Simulation summary

Crystal & Space group & Case & Method & Remark & Result \\
\hline
reaction OH* → H* + O* on Si/Ti-terminated C54-TiSi2(131) (axes a < b < c) & - & - & r2SCAN+rVV10//rev-vdW-DF2 & not checked against measurements & reaction energy relative to isolated adsorbed species, without coadsorbate interactions -0.69 eV \\
gas-phase dissociation RuH(iPr-amd)(CO)2⁺ → RuH(iPr-amd)(CO)⁺ + CO & - & iPr-amd: N,N'-diisopropylacetamidinato & ωB97M-V//ωB97X-D3(BJ) & not checked against measurements & ΔE_diss(0 K) 1.68 eV \\
a 6-atom Pt cluster on TiN(111), with a full layer of NH in the places of the next N & - & - & r2SCAN+rVV10 & an idealized termination; this method missed its lab check; reactions weren't searched for, so a lower one may exist & energy of the configuration with broken surface bonds relative to the lowest-energy intact one -0.80 eV \\
diffusion of Sb along the fcc Rh Σ5 (210)[001] symmetric tilt GB & - & - & r2SCAN & this method missed its lab check & segregation energy from the Rh lattice interior, most stable bulk site as reference (negative = stable segregation) -0.76 eV \\
gaseous SbMe2(NHMe) & - & name: dimethyl(methylamido)antimony & binary-encounter-Bethe (BEB) theory on G0W0 levels//ωB97X-D3(BJ) & not checked against measurements & electron-impact total ionization cross section (TICS) at 10 eV 0.485 Å²; electron-impact total ionization cross section (TICS) at 12 eV 1.42 Å²; electron-impact total ionization cross section (TICS) at 15 eV 3.32 Å²; electron-impact total ionization cross section (TICS) at 20 eV 7.37 Å²; electron-impact total ionization cross section (TICS) at 30 eV 12.8 Å²; electron-impact total ionization cross section (TICS) at 50 eV 16.8 Å² \\
Si (silicon) & #227 & substitutional Cd on the Si site at the 90° Shockley partial dislocation, Burgers vector 1/6⟨112⟩, line along ⟨110⟩, glide plane (111), core structure: glide set, with the single-period reconstruction, one defect per 15.4 Å of line & HSE06 on r2SCAN geometries & not checked against measurements & -1/-2 charge-state transition energy in the bulk crystal, away from the dislocation, referenced to the bulk valence band edge 0.83 eV \\
amorphous Ga-Zn oxide (Ga:Zn = 5:1) & - & Ga atom (neighbours O at 1.87, 1.94, 1.95 and 1.97 Å; H at 1.74 Å; nearest metal Ga at 2.94 Å; 1.74 Å from the defect) at an O vacancy holding one H (charge +1; as H on metal; the missing O was bonded to 3 Ga; nearest metals Ga at 1.8 Å, Ga at 1.8 Å, Ga at 2.0 Å, Zn at 2.9 Å and Ga at 3.0 Å) & r2SCAN & not checked against measurements; a learned potential made the glass; without the cell's charged background, about 0.2 eV higher per unit of positive charge; with the core hole its sign may differ & ΔE_B(Ga 1s, initial state) with respect to the pristine-film Ga average 0.29 eV; defect-induced initial-state shift in the Ga 1s binding energy of the same atom 0.31 eV \\
amorphous In-Ga-Zn oxide (In:Ga:Zn = 2:1:1) & - & O atom (bonded to 3 In and 1 Ga; 2.71 Å from the defect) at an O vacancy (charge +2; the missing O was bonded to 3 In and 1 Zn; nearest metals In at 2.2 Å, In at 2.4 Å, In at 2.4 Å, Zn at 2.9 Å and Ga at 3.5 Å) & HSE06 on r2SCAN geometries & such values missed their lab check; a learned potential made the glass; includes a lasting rearrangement of the glass & ¹⁷O quadrupolar coupling constant C_Q 2.09 MHz \\